We ran r2SCAN+U on LaFeO3 (space group P4mm) and found that its electron effective mass is 5.80 m_e.
When SmYS2I2 (space group Pmm2) is calculated with r2SCAN+rVV10, the electron effective mass is 1.20 m_e.
When K3LuF6 (space group C2/m) is calculated with r2SCAN, the electron effective mass is 0.59 m_e.
When C2H5LiS (space group P2_1/c) is calculated with r2SCAN+rVV10, the electron effective mass is 0.97 m_e.
We ran r2SCAN on CsTl2ZnF5 (space group I4/mcm) and found that its electron effective mass is 0.50 m_e.
When Ac2BiH3 (space group C2/m) is calculated with r2SCAN, the electron effective mass is 0.48 m_e.
When CsAgHfS3 (space group P21/m) is calculated with r2SCAN+rVV10, the electron effective mass is 0.84 m_e.
When PbVTeO6 (space group P-31c) is calculated with r2SCAN, the electron effective mass is 5.50 m_e.
We ran r2SCAN on FrBa2Nb3O10 (space group P4/mmm) and found that its electron effective mass is 0.46 m_e.
When FrCmPo2 (space group R-3m) is calculated with r2SCAN+rVV10, the electron effective mass is 0.56 m_e.
We ran r2SCAN+rVV10 on NaAuCl6 (space group C2/m) and found that its electron effective mass is 3.20 m_e.
We ran r2SCAN+rVV10 on PtSn(NH3)4Cl6 (space group Cmce) and found that its electron effective mass is 1.00 m_e.
We ran r2SCAN+rVV10 on C11H17N3O3 (space group Pc) and found that its electron effective mass is 7.70 m_e.
When KAgRe2O8 (space group C2/m) is calculated with r2SCAN, the electron effective mass is 3.50 m_e.
When MgCrO(PO4) (space group C2/c) is calculated with r2SCAN+U, the electron effective mass is 3.10 m_e.
We ran r2SCAN+rVV10 on C17H15BrO (space group C2) and found that its electron effective mass is 12.00 m_e.